Ga2Ge2O7 [Fd-3m]
functional: LDA
mean electron mass: 0.20 electron masses

Pb5SSe2Te2 [R3m]
functional: HSE12s
remark: doubtful
mean electron mass: 0.15 electron masses

CaSnI4 [C2/m]
functional: LDA
mean electron mass: 0.39 electron masses

BaSrTe2O8 [R-3]
functional: MS-PBEl
mean electron mass: 0.56 electron masses

CuAgCdGeS2Te2 [P1]
functional: r2SCAN
mean electron mass: 0.08 electron masses

AlVO4 [P2/c]
functional: PBEsol
mean electron mass: 1.88 electron masses

Mg2Zn2CdS5 [Cm]
functional: PBEsol
mean electron mass: 0.20 electron masses

AgAl3P2Se2 [P-4m2]
functional: vdW-DF3-opt1
mean electron mass: 0.40 electron masses

Ga3B2NP4 [R3m]
functional: HISS
mean electron mass: 0.26 electron masses

V4Rh4Ga2BiSb [I-4]
functional: r2SCAN
remark: doubtful
mean electron mass: 0.44 electron masses

Pb3Zn3TeSe5 [Cm]
functional: rVV10
mean electron mass: 0.19 electron masses

FrPdH [Cmcm]
functional: HSE06
mean electron mass: 0.54 electron masses

Ga3AlAsSb2P [Pm]
functional: r2SCAN
mean electron mass: 0.17 electron masses

BeMg3TeS3 [R3m]
functional: GAM
mean electron mass: 0.35 electron masses

Ca4Mg2SbAsBi2 [Cm]
functional: r2SCAN
mean electron mass: 0.32 electron masses

TiSi3C4 [Amm2]
functional: WC
remark: doubtful
mean electron mass: 0.55 electron masses

Na4Au2PAs [Amm2]
functional: r2SCAN
remark: doubtful
mean electron mass: 0.18 electron masses

BiMoN3 [Pmc21]
functional: r2SCAN
remark: doubtful
mean electron mass: 1.07 electron masses

CuAl2SbSe2 [I-4m2]
functional: TASK
mean electron mass: 0.24 electron masses

MgTiSe3 [R-3]
functional: PBEsol
remark: doubtful: the gap is so narrow that the bands may be inverted
mean electron mass: 0.91 electron masses

Cu2AlGaI8 [C2]
functional: LDA
mean electron mass: 0.61 electron masses

Cs2NaLiZn2O4 [Cm]
functional: r2SCAN+rVV10
mean electron mass: 0.33 electron masses

FeSeS [Pmn21]
functional: PBEsol
mean electron mass: 1.59 electron masses

La2S2BrI [Pmm2]
functional: r2SCAN+D3(BJ)
remark: doubtful: it relaxed to a cell whose proportions differ from the given one's by over 8%
mean electron mass: 2.33 electron masses

AlAsSiS [P3m1]
functional: GAM
mean electron mass: 0.56 electron masses

ordered In0.2Al0.8N [R-3m]
functional: vdW-DF
mean electron mass: 0.53 electron masses

Rb2CdI3Cl [Immm]
functional: r2SCAN
mean electron mass: 0.45 electron masses

YGa4AlAs6 [P3m1]
functional: vdW-DF3-opt1
mean electron mass: 0.06 electron masses

MgBeZn2Te4 [P3m1]
functional: PBEsol+U
mean electron mass: 0.14 electron masses

Sr6Se3TeS2 [C2/m]
functional: PBEsol
remark: doubtful
mean electron mass: 0.38 electron masses

CsNa2TlCl4 [P2/m]
functional: PBEsol
mean electron mass: 0.62 electron masses

SrCa3SiGeO8 [C2]
functional: r2SCAN+D3(BJ)
mean electron mass: 0.45 electron masses